crystal & system & functional & remark & energy of the final state relative to the initial state [eV] \\
\hline
threefold-coordinated As with a dangling bond (bonded to one Al, one Ga and one In) near the interface of Al2O3 on As-terminated (001) In0.5Ga0.5As & 1.0 Å into the In0.5Ga0.5As from interface 2, the lower As-terminated (001) face of In0.5Ga0.5As against Al2O3, total charge 0, reaction: As• + H2O → As-OH + H & RPBE & one path at one site in one model; the released atom ends up bonded, not free; an end point may not be fully relaxed; the path dips below its start; not checked against measurements & 0.93 \\
Si dangling bond backed by two O and one Si near the SiO2/Si(110) interface & 1.4 Å into the amorphous SiO2 from interface 1, total charge 0, reaction: Si-Cl + H2O → Si-OH + HCl & r²SCAN & one path at one site in one model; not checked against measurements & -0.04 \\
a Si dangling bond (backed by three C) near the interface of Al2O3 on 4H-SiC(0001) & 0.8 Å into the 4H-SiC from interface 1, the Si face, (0001), of 4H-SiC against Al2O3, total charge 0, reaction: Si• + NH3 → Si-NH2 + H & RPBE & one path at one site in one model; an end point may not be fully relaxed; the path dips below its start; not checked against measurements & -0.61 \\
vacant O site near the interface of SiO2 on 4H-SiC (0001) and (000-1) & 5.2 Å into the amorphous SiO2 from interface 1, the Si face, (0001), of 4H-SiC against SiO2, total charge 0, reaction: Si-Si + NH3 → Si-NH2 + H-Si & r2SCAN+rVV10 & one path at one site in one model; an end point may not be fully relaxed; the path dips below its start; the reactants have a lower arrangement; not checked against measurements & -1.58 \\